ZrKCsF₆ [P312] / r2SCAN meta-GGA / volume 23.2 Å³/atom